Crystal; Space group; Case; Method; Result
GaAlAs2; Ima2; -; PBE; "density 4.303 g/cm³; mean distance to the nearest neighbour 2.486 Å; lattice constant a 8.134 Å; lattice constant b 8.133 Å; lattice constant c 11.51 Å"
Mn3Ge; Pm-3m; -; PBE; volume 12 Å³/atom
HfSi5C6; No. 156; -; PBE; formation energy -0.2 eV/atom
ThRh2Si2; I4/mmm; +2.4% biaxial strain in the (100) plane; r2SCAN+rVV10; "density of states within about 0.2 eV of the Fermi level 0.490 states/eV per atom; energy relative to the unstrained cell 16.88 meV/atom; mean in-plane stress, positive in tension 6.404 GPa"
TaFe2; No. 227; -; PBEsol; volume 13 Å³/atom
ordered Mg0.25Cd0.5Hg0.25Te; No. 6; +3.38% shear strain between [010] and [100]; LDA; "mean distance to the nearest neighbour 2.769 Å; shortest distance from Mg to its first shell of neighbours 2.752 Å; longest distance from Mg to its first shell of neighbours 2.769 Å"
YCuS2O8; No. 38; -; LDA; "lattice constant a 6.001 Å; lattice constant b 6.837 Å; lattice constant c 7.306 Å; density 3.818 g/cm³; mean distance to the nearest neighbour 1.561 Å"
RuNiGe2; No. 123; -; AM05; "density of states within about 0.2 eV of the Fermi level 0.501 states/eV per atom; mean Fermi velocity 4.270 10⁵ m/s"